Computed values

When the band of the O-H stretch of OH bonded to Hf and Sn (one mode per cell) at the reacting site after the step Sn-O-H* + HfCl4 → Sn-O-HfCl3* + HCl (earlier: SnCl4 binds at O-H and loses Cl as HCl, then H2O replaces the grafted group's Cl with OH, releasing HCl (three times)) on hydroxylated α-cristobalite SiO2(101) (single silanols, 4.9 OH/nm²) (lateral cell size 1.6 nm²) is calculated with rev-vdW-DF2 (remark: such values missed their lab check in r2SCAN+rVV10; the product may have lower forms), the harmonic frequency ω is 3653 cm^-1.

When a freestanding 1.17-nm-thick (10-10)-oriented thin film of Ru (space group P63/mmc) (10-layer slab, Ru-terminated on both sides with an as-cut outer interlayer spacing of 0.78 Å, ordered H adlayer on the top surface at 8.7 atoms/nm²) is calculated with PBEsol on rescaled r2SCAN geometries (remark: functionals differ widely on its moments), the density of states at the Fermi energy per conductor atom is 1.11 states/(eV atom).